Simulation summary

gas-phase reaction WO2Cl2 + SiH3N(CH3)2 → WO2(N(CH3)2)Cl + SiH3Cl
functional: ωB97X-D3(BJ)
W–Cl bond distance (reacting bond, first reactant): 2.25 Å
first-reactant Mayer bond order for the W–Cl bond that undergoes reaction: 1.09
Hirshfeld charge of W in the first reactant: 0.78 e
R_Si–N (reacting bond in reactant 2): 1.72 Å
MBO of the reacting Si–N bond in reactant 2: 1.11
net atomic charge of Si in the second reactant from Hirshfeld analysis: 0.34 e

WCl5 + SiH(CH3)3 → WHCl4 + SiCl(CH3)3 ligand-exchange transition state in the gas phase, doublet reaction channel
functional: ωB97X-D3(BJ)
length of the W-Cl bond being cleaved: 2.46 Å
W-Cl Mayer bond order (breaking bond): 0.61
length of the Si-H bond being cleaved: 1.80 Å
Si-H Mayer bond order (breaking bond): 0.27
length of the developing tungsten–hydrogen bond: 1.74 Å
MBO of the forming W–H bond: 0.61

abstraction saddle point of the gas-phase reaction WCl5 + CH3 → WCl4 + CH3Cl, triplet pathway
functional: ωB97X-D3(BJ)
length of the W-Cl bond being cleaved: 2.30 Å
W-Cl Mayer bond order (breaking bond): 1.05
length of the developing carbon–chlorine bond: 2.59 Å
MBO of the forming C–Cl bond: 0.17

WCl6 + Al(C2H5)3 → W(C2H5)Cl5 + Al(C2H5)2Cl ligand-exchange transition state in the gas phase, reaction path with spin multiplicity 1
functional: ωB97X-D3(BJ)
length of the W-Cl bond being cleaved: 2.47 Å
W-Cl Mayer bond order (breaking bond): 0.67
length of the Al-C bond being cleaved: 2.05 Å
Al-C Mayer bond order (breaking bond): 0.71
length of the developing tungsten–carbon bond: 3.14 Å
MBO of the forming W–C bond: 0.35